Computed values

Q: What does binary-encounter-Bethe (BEB) theory on G0W0 levels//ωB97X-D3(BJ) give for gaseous SiF4(NH3) (name: amminetetrafluorosilicon) (remark: not checked against measurements)?
A: The electron energy at the peak of the ionization cross section is 108 eV.

Q: What does binary-encounter-Bethe (BEB) theory on G0W0 levels//ωB97X-D3(BJ) give for gaseous InH2(OEt) (name: ethoxodihydridoindium) (remark: not checked against measurements)?
A: The electron energy at the peak of the ionization cross section is 78 eV.

Task: estimate the binary-encounter-Bethe (BEB) theory on G0W0 levels//ωB97X-D3(BJ) result for gaseous iPr (name: isopropyl radical) (remark: not checked against measurements).
Answer: electron energy at the peak of the ionization cross section 72 eV

Task: estimate the binary-encounter-Bethe (BEB) theory on G0W0 levels//ωB97X-D3(BJ) result for gaseous PMe (name: methylphosphorus) (remark: not checked against measurements).
Answer: electron energy at the peak of the ionization cross section 62 eV

Task: estimate the binary-encounter-Bethe (BEB) theory on G0W0 levels//ωB97X-D3(BJ) result for gaseous SeO2Br (name: bromodioxoselenium) (remark: not checked against measurements).
Answer: electron energy at the peak of the ionization cross section 78 eV

Task: estimate the binary-encounter-Bethe (BEB) theory on G0W0 levels//ωB97X-D3(BJ) result for gaseous GeF4(NMe3) (name: tetrafluoro(trimethylamine)germanium) (remark: not checked against measurements).
Answer: electron energy at the peak of the ionization cross section 94 eV

Q: What does binary-encounter-Bethe (BEB) theory on G0W0 levels//ωB97X-D3(BJ) give for gaseous Si(NMe2)2(OMe) (name: bis(dimethylamido)(methoxo)silicon) (remark: not checked against measurements)?
A: The electron energy at the peak of the ionization cross section is 74 eV.

Q: What does binary-encounter-Bethe (BEB) theory on G0W0 levels//ωB97X-D3(BJ) give for gaseous Si(NMe2)(OEt) (name: (dimethylamido)(ethoxo)silicon) (remark: not checked against measurements)?
A: The electron energy at the peak of the ionization cross section is 73 eV.

Task: estimate the binary-encounter-Bethe (BEB) theory on G0W0 levels//ωB97X-D3(BJ) result for gaseous In(OH)(Me-amd)2 (name: bis(N,N'-dimethylacetamidinato)(hydroxo)indium) (remark: not checked against measurements).
Answer: electron energy at the peak of the ionization cross section 76 eV

Task: estimate the binary-encounter-Bethe (BEB) theory on G0W0 levels//ωB97X-D3(BJ) result for gaseous InMe2(SH) (name: dimethyl(sulfanyl)indium) (remark: not checked against measurements).
Answer: electron energy at the peak of the ionization cross section 68 eV

Task: estimate the binary-encounter-Bethe (BEB) theory on G0W0 levels//ωB97X-D3(BJ) result for gaseous BF(NH3) (name: amminefluoroboron) (remark: not checked against measurements).
Answer: electron energy at the peak of the ionization cross section 82 eV

Task: estimate the binary-encounter-Bethe (BEB) theory on G0W0 levels//ωB97X-D3(BJ) result for gaseous SiMe3(SH) (name: trimethyl(sulfanyl)silane) (remark: not checked against measurements).
Answer: electron energy at the peak of the ionization cross section 66 eV